At the r2SCAN+rVV10 level, SbSe2 (space group C2/m, no. 12) shows an energy of formation of -0.2 eV/atom.
At the r2SCAN level, Zr2MnPt (space group P4/mmm, no. 123) shows an energy of formation of -0.6 eV/atom.
At the r2SCAN level, Zr6As2N (space group C2/m, no. 12) shows an energy of formation of -1.2 eV/atom.
At the r2SCAN level, MgRhPtSn (space group I-4m2, no. 119) shows an energy of formation of -0.7 eV/atom.
According to r2SCAN+rVV10, RbNbOCl4 (space group C2, no. 5) has an energy of formation of -2.1 eV/atom.
At the r2SCAN+U level, LiCa2PuO6 (space group P21/c) shows an energy of formation of -2.8 eV/atom.
According to r2SCAN+rVV10, KTlPbSe2 (space group C2/m, no. 12) has an energy of formation of -0.7 eV/atom.
At the r2SCAN level, CeIrSiH (space group P4/nmm, no. 129) shows an energy of formation of -1.0 eV/atom.